With SG4, we obtain for a (110)-oriented tetragonal Rh4PdAl5 surface in P4/mmm, no. 123 (4.2 Å film) (remark: doubtful: it includes the strain energy of another functional's geometry) a surface energy of 2.2 J/m2.
With DFT-r2SCAN, we obtain for a Zn dopant on an Al site (Zn_Al) (site 2 of 2) in monoclinic KAlS2 in C2, no. 5 (1 in 8) a calculated widest gap near the Fermi level of 3.587 eV and a calculated gap between filled and empty levels of 0.143 eV.
Calculations on a (110)-oriented monoclinic La2AgP2O surface in C2/m, no. 12 (12.1 Å film) with MACE-MPA-0 (machine-learned potential) yield a surface energy of 1.1 J/m2.
Calculations on monoclinic TaWO4 in Cm, no. 8 with v2-sregTM yield a calculated band gap of 0.0 eV.